Within DFT-r2SCAN, Co3Al4 (R-3m, #166) is found to have a formation energy of -0.40 eV per atom.

Within r2SCAN+rVV10, GeSi5C6 (P31m, #157) is found to have a formation energy of -0.21 eV per atom.

Y2Co2O7 (Fd-3m) was studied in DFT-r2SCAN, where its formation energy equals -2.37 eV per atom.

Cs3GdSc2O6 (P63/mcm) was studied in r2SCANh, where its formation energy equals -2.80 eV per atom.

Within DFT-r2SCAN, PdPt5 (P4/mmm) is found to have a formation energy of -0.01 eV per atom.

Ba4Ir3O10 (Cmce, #64) was studied in DFT-r2SCAN, where its formation energy equals -1.97 eV per atom.

Ca2NiV2O9 (P2_1/m, #11) was studied in r2SCAN+U, where its formation energy equals -2.39 eV per atom.

Within DFT-r2SCAN, Ca2GaSb(BO3)4 (P-1, #2) is found to have a formation energy of -2.59 eV per atom.

Pd6TlBi11 (Cm, #8) was studied in DFT-r2SCAN, where its formation energy equals -0.19 eV per atom.

Within r2SCAN+U, Sr2Ca3V3O13 (P21/m) is found to have a formation energy of -2.96 eV per atom.

Within DFT-r2SCAN, BaPa2O6 (C2/m, #12) is found to have a formation energy of -3.79 eV per atom.

alamosite (lead metasilicate) was studied in r2SCAN+rVV10, where its formation energy equals -2.41 eV per atom. Experimentally, it has a formation enthalpy of -1144.9 kJ/mol (alamosite, 298.15 K).

Sr4Sb2O (I-42d, #122) was studied in DFT-r2SCAN, where its formation energy equals -1.63 eV per atom.

ordered CaSn0.5Ge0.5Te2 (R-3m, #166) was studied in DFT-r2SCAN, where its formation energy equals -0.96 eV per atom.

Within DFT-r2SCAN, ScGaAl2O6 (P2_1/m, #11) is found to have a formation energy of -3.11 eV per atom.

kyanite-type Al2GeO5 was studied in DFT-r2SCAN, where its formation energy equals -2.76 eV per atom.